Calculated properties

crystal, theory, remark, rate per path of hopping in the easiest direction (25 °C) [s⁻¹], rate per path of hopping in the easiest direction (100 °C) [s⁻¹], rate per path of hopping in the easiest direction (250 °C) [s⁻¹], rate per path of hopping in the easiest direction (400 °C) [s⁻¹]
a single Re adatom on Cu(100), transition-state theory on RPBE with r²SCAN+rVV10's prefactor, the same calculation in r2SCAN+rVV10 missed its lab check on barriers; functionals disagree on its spin, 4.7, 1100, 510000, 1.6e+07
isolated Zr adatom on Au(100), transition-state theory on r²SCAN+rVV10, "this method missed its lab check on barriers; the adatom is metastable, as it's lower once it enters or rearranges the surface", 6.3e-12, 3.8e-07, 0.11, 120
a single Ti adatom on Al(100), transition-state theory on PBEsol with r²SCAN+rVV10's prefactor, the same calculation in r2SCAN+rVV10 missed its lab check on barriers; functionals disagree on its spin, 0.16, 79, 94000, 4.7e+06
adsorbed Sb monomer on ML 1T-HfS2, transition-state theory on HSE06//r²SCAN+rVV10, "the same calculation in r2SCAN+rVV10 missed its lab check on barriers; the prefactor is assumed, and may be tenfold off", 9.1e+07, 1.1e+09, 1.9e+10, 1e+11
isolated Nb adatom on W(211), transition-state theory on r²SCAN+rVV10 with PBEsol's prefactor, this method missed its lab check on barriers; the program warned about an electronic state; the slab's magnetism may be an artefact, 13, 2500, 970000, 2.6e+07